Simulation summary

## bare C54-TiSi2(001), Mo atom (in Cl2MoO; bonded to O and 2 Cl, and to 2 Si and 2 Ti of the surface) of reacted MoOCl4 (split into Cl2Mo (on Si and Ti), O (on Si and Ti) and 2 × Cl (on Ti)), coverage 0.64 per nm²
r²SCAN+rVV10 results
remark: the thin slab distorts; the surface is metastable, as it has a lower form; other products may be lower
distance from Mo to the farthest surface Ti atom bonded to it: 3.05 Å
height relative to the topmost heavy atom of the surface before adsorption: 1.7 Å